La2Pd2O5 (space group P42/m), (101)-oriented surface, 8.5 Å film by HISS => theoretical band gap Eg 2.74 eV
SrCa3Ag4 (space group P4/mmm) by SOGGA (remark: doubtful: it includes the strain energy of another functional's geometry) => E_form -0.20 eV atom⁻¹